Task: estimate the r2SCAN result for a (1 1 0) slab of CoTa (Cmcm, #63) (d$_{slab}$ = 12.7 Å).
Answer: mean nearest-neighbour distance 2.495 Å, film thickness t from the outermost nuclear positions 11.27 Å and shortest interatomic distance 2.375 Å

Q: What does r2SCAN give for a (11$\bar{2}$0) slab of Pt$_{6}$Ba$_{2}$SiAs (R$\bar{3}$m, #166) (d$_{slab}$ = 13.4 Å)?
A: The mean nearest-neighbour distance is 2.575 Å, the film thickness t from the outermost nuclear positions is 12.40 Å and the shortest interatomic distance is 2.402 Å.

Task: estimate the r2SCAN result for the (100) surface of SrAuCuGe2 (I-4m2) (10.9 Å film).
Answer: mean nearest-neighbour distance 2.659 Å, film thickness t from the outermost nuclear positions 9.296 Å and shortest interatomic distance 2.476 Å

Q: What does PBEsol give for the (110) surface of Y2Sc3 (I4/mmm) (7.1 Å film)?
A: The mean nearest-neighbour distance is 3.128 Å, the film thickness t from the outermost nuclear positions is 4.814 Å and the shortest interatomic distance is 2.995 Å.

Task: estimate the r2SCAN result for a (10$\bar{1}$0) slab of ruthenium monoboride (RuB) (P6$_{3}$/mmc, #194) (d$_{slab}$ = 7.4 Å).
Answer: mean nearest-neighbour distance 2.123 Å, film thickness t from the outermost nuclear positions 6.057 Å and shortest interatomic distance 2.093 Å

Q: What does r2SCAN give for a (1 0 0) slab of Sc$_{3}$As$_{2}$Se (Immm, #71) (d$_{slab}$ = 7.6 Å)?
A: The mean nearest-neighbour distance is 2.643 Å, the film thickness t from the outermost nuclear positions is 6.115 Å and the shortest interatomic distance is 2.560 Å.

Task: estimate the HSE06 result for a (11$\bar{2}$0) slab of Zn$_{4}$BeS$_{3}$Te$_{2}$ (R3m, #160) (d$_{slab}$ = 3.9 Å).
Answer: mean nearest-neighbour distance 2.286 Å, film thickness t from the outermost nuclear positions 3.029 Å and shortest interatomic distance 2.004 Å

Q: What does PBEsol give for a (001) film of Ti3Zn2O (about 8 Å thick (on the ordered crystal's own axes), with Hf for the outermost Ti)?
A: The mean nearest-neighbour distance is 2.179 Å, the vertical distance between the top and bottom atoms is 7.902 Å and the substituent–host NN distance in the slab is 1.981 Å.

Task: estimate the r2SCAN result for a (0 1 0) slab of RuYSi (Pnma, #62) (d$_{slab}$ = 6.4 Å).
Answer: mean nearest-neighbour distance 2.545 Å, film thickness t from the outermost nuclear positions 4.496 Å and shortest interatomic distance 2.389 Å

Q: What does HSE06 give for a (0 1 0) slab of TlGeI$_{3}$ (Pnma, #62) (d$_{slab}$ = 4.3 Å)?
A: The mean nearest-neighbour distance is 2.859 Å, the film thickness t from the outermost nuclear positions is 4.576 Å and the shortest interatomic distance is 2.708 Å.

Task: estimate the r2SCAN result for a (1 1 0) slab of Al$_{3}$Pt$_{2}$Rh (P4/mmm, #123) (d$_{slab}$ = 6.2 Å).
Answer: mean nearest-neighbour distance 2.594 Å, film thickness t from the outermost nuclear positions 4.270 Å and shortest interatomic distance 2.526 Å

Q: What does r2SCAN give for a (1 0 0) slab of BiYLa (P4/nmm, #129) (d$_{slab}$ = 11.5 Å)?
A: The mean nearest-neighbour distance is 3.313 Å, the film thickness t from the outermost nuclear positions is 9.624 Å and the shortest interatomic distance is 3.233 Å.

Task: estimate the PBEsol result for a (1 0 1) slab of Ru$_{2}$LaP$_{2}$ (I4/mmm, #139) (d$_{slab}$ = 3.8 Å).
Answer: mean nearest-neighbour distance 2.409 Å, film thickness t from the outermost nuclear positions 2.416 Å and shortest interatomic distance 2.252 Å

Task: estimate the PBEsol result for a (1 1 0) slab of Ag$_{2}$Mn$_{2}$AsS$_{6}$ (C2/m, #12) (d$_{slab}$ = 5.1 Å) (remark: not the ground state).
Answer: mean nearest-neighbour distance 2.297 Å, film thickness t from the outermost nuclear positions 3.462 Å and shortest interatomic distance 2.217 Å

Task: estimate the HSE06 result for the (10-11) surface of RbBS2 (R-3c) (11.2 Å film).
Answer: mean nearest-neighbour distance 2.165 Å, film thickness t from the outermost nuclear positions 10.76 Å and shortest interatomic distance 1.746 Å

Task: estimate the r2SCAN result for a (1 0 0) slab of SnInZn$_{2}$Ba (P4/nmm, #129) (d$_{slab}$ = 4.6 Å).
Answer: mean nearest-neighbour distance 2.865 Å, film thickness t from the outermost nuclear positions 2.540 Å and shortest interatomic distance 2.703 Å

Q: What does HSE06+D3 give for a 2D sheet of tin(IV) selenide (SnSe$_{2}$) (R$\bar{3}$m, #166) (3 ML)?
A: The mean nearest-neighbour distance is 2.699 Å, the vertical distance between the top and bottom atoms is 16.11 Å and the mean spacing of neighbouring layers is 6.495 Å.

Q: What does r2SCAN give for a (1 0 0) slab of InZrSc (I4mm, #107) (d$_{slab}$ = 8.2 Å)?
A: The mean nearest-neighbour distance is 3.052 Å, the film thickness t from the outermost nuclear positions is 6.773 Å and the shortest interatomic distance is 3.013 Å.

Task: estimate the r2SCAN result for the (100) surface of Pd8Al2Sb (C2/m) (6.6 Å film).
Answer: mean nearest-neighbour distance 2.531 Å, film thickness t from the outermost nuclear positions 5.036 Å and shortest interatomic distance 2.442 Å

Q: What does r2SCAN give for the (110) Zr2Pt2AlBi surface (I-42d) (11.2 Å thick film)?
A: The mean nearest-neighbour distance is 2.632 Å, the film thickness t from the outermost nuclear positions is 9.652 Å and the shortest interatomic distance is 2.536 Å.

Task: estimate the r2SCAN result for a (1 0 0) slab of Ga$_{2}$NiRhLa (P4/nmm, #129) (d$_{slab}$ = 4.3 Å).
Answer: mean nearest-neighbour distance 2.443 Å, film thickness t from the outermost nuclear positions 3.271 Å and shortest interatomic distance 2.365 Å

Task: estimate the HSE06 result for a (1 0 0) slab of CdCaBaAs$_{2}$ (Cmc2$_{1}$, #36) (d$_{slab}$ = 8.8 Å).
Answer: mean nearest-neighbour distance 2.814 Å, film thickness t from the outermost nuclear positions 6.978 Å and shortest interatomic distance 2.615 Å

Task: estimate the PBEsol result for a (0 1 0) slab of Bi$_{4}$Sc$_{2}$Ba$_{3}$ (C2/m, #12) (d$_{slab}$ = 9.9 Å).
Answer: mean nearest-neighbour distance 3.014 Å, film thickness t from the outermost nuclear positions 7.989 Å and shortest interatomic distance 2.751 Å

Q: What does PBEsol give for a (1 0 0) slab of NbTlOF$_{4}$ (C2, #5) (d$_{slab}$ = 9.3 Å)?
A: The mean nearest-neighbour distance is 1.974 Å, the film thickness t from the outermost nuclear positions is 8.054 Å and the shortest interatomic distance is 1.781 Å.

Task: estimate the PBEsol result for a (11$\bar{2}$0) slab of AgCsTeCl$_{6}$ (P312, #149) (d$_{slab}$ = 3.5 Å).
Answer: mean nearest-neighbour distance 2.501 Å, film thickness t from the outermost nuclear positions 2.421 Å and shortest interatomic distance 2.335 Å

Q: What does r2SCAN+D3(BJ) give for a 2D sheet of SnGaTe (R$\bar{3}$m, #166) (2 ML)?
A: The mean nearest-neighbour distance is 2.650 Å, the vertical distance between the top and bottom atoms is 20.71 Å and the mean spacing of neighbouring layers is 12.08 Å.

Q: What does r2SCAN give for a (0 0 1) slab of GaPd$_{5}$Pt$_{6}$ (Immm, #71) (d$_{slab}$ = 11.7 Å)?
A: The mean nearest-neighbour distance is 2.707 Å, the film thickness t from the outermost nuclear positions is 9.826 Å and the shortest interatomic distance is 2.638 Å.

Task: estimate the r2SCAN result for a (1 1 0) slab of Cu$_{2}$Pt$_{3}$ (P4/m, #83) (d$_{slab}$ = 4.3 Å).
Answer: mean nearest-neighbour distance 2.553 Å, film thickness t from the outermost nuclear positions 3.336 Å and shortest interatomic distance 2.509 Å

Q: What does HSE06 give for the (010) surface of BaSr4O5 (C2/m) (3.7 Å film)?
A: The mean nearest-neighbour distance is 2.295 Å, the film thickness t from the outermost nuclear positions is 2.248 Å and the shortest interatomic distance is 2.279 Å.

Task: estimate the r2SCAN result for a (1 0 0) slab of Mo$_{8}$WTa$_{2}$ (C2/m, #12) (d$_{slab}$ = 15.5 Å).
Answer: mean nearest-neighbour distance 2.688 Å, film thickness t from the outermost nuclear positions 14.55 Å and shortest interatomic distance 2.646 Å

Task: estimate the r2SCAN result for a (0 1 0) slab of Sc$_{4}$NS (C2/m, #12) (d$_{slab}$ = 5.0 Å).
Answer: mean nearest-neighbour distance 2.189 Å, film thickness t from the outermost nuclear positions 3.989 Å and shortest interatomic distance 2.000 Å

Q: What does HSE06 give for a (1 0 0) slab of TaNa$_{2}$CsS$_{4}$ (I$\bar{4}$2m, #121) (d$_{slab}$ = 7.2 Å)?
A: The mean nearest-neighbour distance is 2.526 Å, the film thickness t from the outermost nuclear positions is 6.364 Å and the shortest interatomic distance is 2.239 Å.